crystal, symmetry, system, functional, remark, result
amorphous InGaZnO4 (cooled at 3 K/ps), -, "Zn atom (bonded to 4 O; to 5 O without the defect; 2.12 Å from the defect) at an O vacancy (charge +2; the missing O was bonded to 2 In, 1 Ga and 1 Zn; nearest metals In at 2.0 Å, Zn at 2.1 Å, Ga at 2.3 Å, In at 2.8 Å and In at 2.8 Å)", LAK on r2SCAN geometries, "such values missed their lab check; a learned potential made the glass; includes a lasting rearrangement of the glass; the sign means little, as η is near 1", ⁶⁷Zn C_Q -24.9 MHz
Pt3Y5, "P63/mcm, No. 193", r2SCAN-optimized geometry, HSE06 + Boltzmann transport with a constant mean free path, not checked against measurements, transverse orbital magnetoresistance Δρ/ρ at Bλ = 100 T nm (averaged over three axes) 2.9 %; transverse orbital magnetoresistance Δρ/ρ at Bλ = 1000 T nm (averaged over three axes) 64 %; orbital Δρ∥/ρ0 averaged over three axes at Bℓ = 100 T·nm 1.2 %; orbital Δρ∥/ρ0 averaged over three axes at Bℓ = 1000 T·nm 25 %
diamond cubic silicon, -, "Ga-vacancy complex (Ga_Si–V_Si), charge -1, spin 1, about C3v symmetry, nucleus: Si with 3 Si at 2.37 Å, with the most spin, mean of 3 alike", PBEsol on HSE06 geometries, -, Voronoi spin population of the atom 0.308 electrons
a-SiO2 (4.1 OH/nm²), -, "reaction [C4H10O3P]* + Ru(chd)(CO)3 → [C4H10O3P]Ru(chd)(CO)2* + CO (Ru(chd)(CO)3 = tricarbonyl(1,3-cyclohexadiene)ruthenium) at a full inhibitor layer of butylphosphonic acid (bound by BuPO3H2 + OH* → PC4H10O3* + H2O; 3.4 per nm²), less one molecule per cell,, 10 Pa gas pressure, 1.45 nm² cell", transition-state theory on optB88-vdW//r2SCAN+rVV10, not checked against measurements; no saddle was found; one patch of a glass that a learned potential made; the products lie above the transition state; the slab has a lower form; with estimated vibrations, "log10 of the net turnover frequency in s⁻¹ at 150 °C, neglecting competing reactions -4.8; log10 of the net turnover frequency in s⁻¹ at 250 °C, neglecting competing reactions -3.9; log10 of the net turnover frequency in s⁻¹ at 350 °C, neglecting competing reactions -3.2"
electron-induced heterolytic cleavage TeHBr → TeBr⁺ + H⁻ in the gas phase, -, -, PBE0-D3(BJ)//ωB97X-D3(BJ), not checked against measurements, thermochemical threshold Eth(0 K) 10.54 eV
V_O near the a-Al2O3/a-InGaZn4O7 interface, -, "0.2 Å into the amorphous InGaZn4O7 from interface 2, total charge +2, reaction: H in the O vacancy + H on a nearby anion → the vacancy + H2", hybrid DFT (HSE06), one path at one site in one model; not checked against measurements, forward reaction barrier 0.83 eV; activation energy of the reverse reaction 0.88 eV; reaction energy (negative = exothermic) -0.05 eV
molybdenum disilicide, "I4/mmm, No. 139", "Ti in solid solution, Δμi ≤ 0 and vacancy E_f ≥ 0 as the only bounds on the rich limits, no limits from other compounds", optB86b-vdW on r2SCAN geometries, the same calculation in r2SCAN missed its lab check; may not be converged with the cell's size; this route is in doubt, "equilibrium activation energy Q for diffusion via Mo vacancies in the Mo-rich limit, measured from its lowest-energy site 9.49 eV; Si-rich equilibrium activation enthalpy of diffusion via V_Mo, with its most stable site as the zero of energy 8.01 eV"
P63mc 4H-SiC with 2.08% Te occupancy of the Si sublattice (1.0×10²¹ cm⁻³), -, "periodically repeated neutral dopants, h site coordinated by 4 C, r2SCAN lattice constants of the pristine host, site symmetry 3m, no SOC", TASK on r2SCAN geometries, "not checked against measurements; another form is close in energy, and other methods may prefer it", "valence-band shift ΔEv relative to the undoped crystal, aligned at the host cores -0.039 eV; remaining spectral weight at the top of the valence band 98 %; Te character of the VBM 0.6 %"
"In2O3(111) (bixbyite, Ia-3, fluorinated surface, 3.4 F/nm²)", -, "reaction In* + 3 F* + 3 Ga(NMe2)3(g) → In vacancy + In(NMe2)3(g) + 3 GaF(NMe2)2(g) at a top In atom (originally bonded to 3 O and 3 F), 1.78 nm^2 surface supercell", RPBE//r2SCAN+rVV10, r2SCAN+rVV10 missed its lab check on which materials etch, energy change of the overall reaction per etched atom 3.27 eV
4H-silicon carbide, "P63mc, No. 186", "B at the C position (B_C), lowest formation energy configuration for each q", DFT (r2SCAN), not checked against measurements, "ε(0/+) − Ev 0.02 eV; dε(+1/0)/dP, referenced to the VBM 0 meV/GPa; rate of change with pressure of EC − ET for the (+1/0) level 2 meV/GPa"
Pd2Si, P-62m, "randomly placed interstitial O atoms, 3.2 per 100 lattice sites", LDA on PBEsol geometries, "many defects may have changed form on relaxing; a cell changed shape, which a film might not allow", density of states at the Fermi level 0.25 states/(eV atom)
"Cl2/hydroxylated m-HfO2(-111), OH density 2.3 nm⁻² terminal and 2.3 nm⁻² bridging", -, "adsorbed as the whole molecule, 0.76 per square nanometre", r2SCAN+rVV10, -, surface deformation energy 0.15 eV; adsorbate deformation energy 0.08 eV; ΔE_int of the deformed adsorbate and slab -0.99 eV; nonlocal dispersion component of E_ads -0.23 eV; change in zero-point vibrational energy on adsorption 0.03 eV; highest harmonic ν̃ of the adsorbate 407 cm⁻¹
clean W(110), -, "HfCl4 adsorbed on a full inhibitor layer of 3-hexyne (bound by hexyne → C6H9* + ½ H2; 3.4 per nm²), simulation cell cross-section 1.48 nm²", r2SCAN+rVV10, -, smallest separation between an Hf atom of the molecule and an H atom of an inhibitor 2.90 Å; z-position of the precursor Hf relative to the top heavy atom of the undisturbed layer 2.7 Å; q_Bader of the adsorbed molecule -0.01 e
wurtzite Al0.75Sc0.25N containing 8.33 at.% lanthanum relative to total cations, -, "(0001) growth plane, -1% biaxial strain, one quasi-random Al32Sc12La4N48 simulation cell, free of domain walls", r2SCAN+rVV10, -, clamped-ion piezoelectric constant e33 -0.62 C/m²; internal-strain term of e33 2.70 C/m²; clamped-ion elastic constant C33 374 GPa
CCHCHCHCCCH2CO* fragmentation step giving CH2CCCHCHCHC* + CO* on an Rh(211) slab, -, -, rev-vdW-DF2, -, "breaking C–C bond length in the transition state 1.79 Å; imaginary frequency of the transition state (magnitude, rigid slab) 367 cm⁻¹; net Bader charge of the adsorbate at the transition state -0.91 e; change in forward activation energy on including zero-point energy -0.06 eV"
cubic gallium arsenide, -, "Ga-on-As antisite defect (Ga_As), charge -1, spin 1/2, about C3v symmetry, nucleus: Ga with 1 Ga at 2.39 Å and 3 As at 2.46 to 2.50 Å, 2.39 Å from the atom with the most spin, mean of 3 alike", hybrid DFT (HSE06), -, Voronoi spin population of the atom 0.022 electrons; spin-up minus spin-down s occupation in the atom's PAW sphere 0.002 electrons; local p-channel spin population (PAW-sphere projection) 0.011 electrons; d-projected spin magnetization within the atom's PAW sphere 0.006 electrons
gaseous Ru(acac)(CO), -, name: (acetylacetonato)(carbonyl)ruthenium, ωB97M-V without VV10//ωB97X-D3(BJ), not checked against measurements, "α_iso (static, electronic) 18.6 Å^3"
gas-phase reaction ZrBr(NMe2)3 → ZrBr(NMe2)2 + NMe2, -, -, r2SCAN-D4//PBE0-D3(BJ), not checked against measurements, bond-breaking enthalpy at 298 K 355.3 kJ mol⁻¹
the aqueous equilibrium [MoO3F(OH)(H2O)]²⁻ + HF ⇌ [MoO3F2(H2O)]²⁻ + H2O, -, -, ωB97M-V/SMD//B3LYP-D4 with 12 explicit outer waters, "not checked against measurements, and ωB97M-V/SMD's mean absolute error on binding constants is 1.8 log units", decadic logarithm of Keq at 25 °C 7.5; standard reaction free energy ΔG° at 25 °C -42.6 kJ mol⁻¹
amorphous In-Ga-Zn oxide (In:Ga:Zn = 2:1:1), -, "O atom (bonded to 3 In and 1 Zn; 3.30 Å from the defect) at an O vacancy (charge +2; the missing O was bonded to 1 In, 1 Ga and 2 Zn; nearest metals Zn at 1.9 Å, Ga at 2.0 Å, In at 2.0 Å, Zn at 2.7 Å and Zn at 3.7 Å)", DFT (r2SCAN), such values missed their lab check; a learned potential made the glass; includes a lasting rearrangement of the glass, ¹⁷O quadrupole coupling constant (C_Q) 1.75 MHz; electric-field-gradient (EFG) asymmetry η 0.51
"amorphous mixed oxide of indium, gallium and zinc in the atomic proportions 2:2:1", -, "Zn atom (bonded to 4 O; 3.82 Å from the defect) at interstitial H (charge -1; as a hydroxyl; nearest metals Zn at 2.2 Å, In at 2.5 Å, In at 2.6 Å, Ga at 2.7 Å and Zn at 2.7 Å)", LAK on r2SCAN geometries, "such values missed their lab check; a learned potential made the glass; metals trap two of the electrons, and in HSE06 such forms are almost never as stable as charge +1; includes a lasting rearrangement of the glass", ⁶⁷Zn C_Q -20.5 MHz
reaction Ru(CH2CHCHCH2)(PhEt)* → Ru(CH2CHCHCH2)* + PhEt* on Ru(0001) precovered with 10.1 H per nm², -, "1.59 nm² cell, PhEt: ethylbenzene", harmonic transition-state theory on r2SCAN+rVV10//rev-vdW-DF2, "the same calculation in rev-vdW-DF2 missed its lab check on clean surfaces' barriers; the barrier may be far too high, as the path may not begin at the reactant's lowest pose; the search may have missed a lower arrangement of the layer; may be too fast, as any rise to the separated fragments isn't counted", "log10(kf/s⁻¹) at 200 °C 7.7; log10(kf/s⁻¹) at 300 °C 8.7; log10(kf/s⁻¹) at 400 °C 9.3; log10(reaction probability per collision from the gas) at 300 °C, site blocking by the layer ignored 0.0"
AlIr, "Pm-3m, No. 221", V_Ir–S complex, r2SCAN+rVV10 on rescaled r2SCAN geometries, "not checked against measurements; the real crystal is probably full of vacancies, unlike this ideal one; the small cell strains the interstitial, raising its energy", log₁₀ cv for 50% S trapping at 100 °C (cv in vacancies per host atom) -52.1; log₁₀ cv for 50% S trapping at 400 °C (cv in vacancies per host atom) -29.2; log₁₀ cv for 50% S trapping at 800 °C (cv in vacancies per host atom) -18.5
the gas-phase dissociative electron attachment e⁻ + FeCl2(CO) → FeCl2⁻ + CO, -, -, ωB97M-V//ωB97X-D3(BJ), not checked against measurements, thermochemical threshold Eth(0 K) -1.65 eV
gas-phase dissociation MgCp(SH)⁻ → Mg(SH) + Cp⁻, -, -, ωB97M-V//ωB97X-D3(BJ), not checked against measurements, fragmentation energy at 0 K 2.01 eV
an isolated pair of neutral Re and Au atoms, -, "lowest electronic state found, relative to the separate atoms", scalar-relativistic MP2, "not checked against measurements; lacks spin-orbit coupling, which matters here", interatomic potential at 2 Å 1.588 eV; interatomic potential at 2.2 Å -1.032 eV; interatomic potential at 2.4 Å -1.942 eV
"Mn–Pb pair (neutral atoms, isolated)", -, "lowest-energy electronic solution found, classical scattering integral over the repulsive part of the pair potential, Pb impact on Mn at rest, energy as E_lab", scalar-relativistic r2SCAN, not checked against measurements, nuclear stopping cross section at 477 eV 774 eV Å²; nuclear stopping cross section at 1431 eV 1440 eV Å²; nuclear stopping cross section at 4772 eV 2620 eV Å²; nuclear stopping cross section at 14315 eV 4300 eV Å²
the reaction CH3CH* + O* → CH2CH* + OH* on Mo(111), -, -, r2SCAN+rVV10//rev-vdW-DF2, not checked against measurements, reaction energy for separately adsorbed reactants and products 0.09 eV
self-trapped holes (a peroxide at charge +2) in amorphous In-Ga oxide (In:Ga = 1:1), -, "mean over sites at the top of the valence band, Fermi level at the conduction band minimum, against the perfect film", DD-PBE0, "a learned potential made the glass; not checked against measurements, and a related check on crystals missed", defect formation energy E^f[X^q] for q = +2 4.02 eV
Si in place of one Ti atom 4.2 Å below the Si-terminated C49-TiSi2(021) surface, -, axes a < c < b, BEEF-vdW on rescaled rev-vdW-DF2 geometries, the same calculation in rev-vdW-DF2 missed its lab check on pure metals; the real surface would probably be partly covered by its own adatoms, Si_Ti defect formation energy with chemical potentials from solid Si and solid Ti 4.48 eV
cleavage of surface-bound AlI into adsorbed Al and I atoms on the Al-terminated (110) facet of Al3Ta, -, -, harmonic transition-state theory on RPBE//rev-vdW-DF2, the saddle has no imaginary mode on a rigid slab, log10 of the reverse reaction rate per site in s⁻¹ at unit coverages and 300 °C 8.1; common logarithm of the reaction probability per molecule striking the surface from the gas at 300 °C 0.0
electron-induced heterolytic cleavage GaFI2 → GaI2⁺ + F⁻ in the gas phase, -, -, CCSD(T)//ωB97X-D3(BJ), not checked against measurements, thermochemical threshold Eth(0 K) 9.13 eV